Simulation summary

When a $\mathrm{Cl_{O}}$ center (next to 1 Ni and 2 W) in nickel(II) tungstate [P2/c] (1 out of 16) is calculated with GGA-PBEsol (remark: not the ground state), the substitution energy is 2.53 eV.
When H substituting for O in Ca4AsBiO [I4mm] (1 in 5) is calculated with optPBE-vdW (remark: doubtful: it includes the strain energy of another functional's geometry), the substitution energy is 6.04 eV.
When a $\mathrm{Ta_{Ti}}$ center in ZrTi$_{2}$Pt$_{9}$ [P4/mmm] (1 out of 4) is calculated with GGA-PBEsol, the substitution energy is 1.09 eV.
We ran r2SCAN+rVV10 on a $\mathrm{Ga_{Mg}}$ center in pyrite-type magnesium peroxide (1 out of 16) and found that its substitution energy is 4.16 eV.
We ran DFT-LDA on a $\mathrm{P_{C}}$ center in Y$_{5}$C [R-3m] (1 out of 4) (remark: doubtful: it includes the strain energy of another functional's geometry) and found that its substitution energy is -1.75 eV.
We ran r²SCAN on a $\mathrm{Hf_{Sc}}$ center in Sc$_{2}$ZnAl$_{3}$ [R-3m] (1 out of 8) and found that its substitution energy is 0.21 eV.
We ran r2SCAN+D3(BJ)-ATM on a $\mathrm{Sb_{As}}$ center (site 4 of 4) in GaAl$_{4}$PAs$_{4}$ [P1] (1 out of 12) and found that its substitution energy is 1.02 eV.
When a $\mathrm{Cl_{O}}$ center (site 8 of 9) in aluminium oxide [Pm] (1 out of 18) is calculated with DFT-LDA (remark: doubtful: it includes the strain energy of another functional's geometry), the substitution energy is 5.44 eV.
We ran BEEF-vdW on Sb substituting for Te (site 2 of 5) in Pb2Sn8Se5Te5 [P1] (1 in 10) and found that its substitution energy is 0.87 eV.
When a $\mathrm{O_{N}}$ center in RhCo$_{3}$N [Pm-3m] (1 out of 8) is calculated with r²SCAN, the substitution energy is -0.83 eV.
When a $\mathrm{Hf_{Nb}}$ center in Ti$_{3}$Nb$_{2}$Ru$_{5}$ [P-1] (1 out of 6) is calculated with vdW-DF3-opt2 (remark: doubtful: it includes the strain energy of another functional's geometry), the substitution energy is -1.07 eV.
When a $\mathrm{Si_{Ga}}$ center (site 4 of 7) in Ga$_{7}$N$_{3}$P$_{4}$ [Cm] (1 out of 21) is calculated with PET-OMat-S (machine-learned potential), the substitution energy is -0.48 eV.
When a $\mathrm{Zn_{Ag}}$ center in AgInGa$_{2}$ [P4/mmm] (1 out of 8) is calculated with GGA-PBEsol (remark: doubtful), the substitution energy is 0.14 eV.
When a $\mathrm{Gd_{W}}$ center in α-tungsten (1 out of 32) is calculated with SevenNet-0 (machine-learned potential), the substitution energy is 1.56 eV.
We ran vdW-DF on a $\mathrm{Sb_{Ge}}$ center (site 1 of 2) in Al$_{2}$Ge$_{2}$O$_{7}$ [P2$_{1}$/m] (1 out of 8) (remark: doubtful: it includes the strain energy of another functional's geometry) and found that its substitution energy is 2.59 eV.
We ran SG4 on a $\mathrm{Zn_{Ga}}$ center (next to 4 Cu, 9 Ga and 1 Sc) in ScCu$_{5}$Ga$_{7}$ [Cm] (1 out of 14) (remark: doubtful: it includes the strain energy of another functional's geometry) and found that its substitution energy is 0.04 eV.